Calculated properties

- BeHg2ZnTe4 (space group P-4m2): PET-MAD-S 1.6+D3(BJ) (machine-learned potential) elastic modulus C44 26.80 GPa, VRH Poisson's ratio 0.320, longitudinal wave speed c_L in a polycrystal 3.268 km/s, polycrystalline shear wave velocity 1.683 km/s, θ_D from elastic constants 181.5 K
- RhCu3Al4 (space group P4/mmm): MACE-MPA-0 (machine-learned potential) elastic modulus C44 81.15 GPa, VRH Poisson's ratio 0.358